Computed values

When MeSH adsorbed on bare Ru(0001) (molecularly adsorbed at 0.99 per nm²) is calculated with rev-vdW-DF2 (remark: at best metastable, as a reacted form is lower in r2SCAN+rVV10), the shortest S_ads–Ru_surf bond distance is 2.33 Å.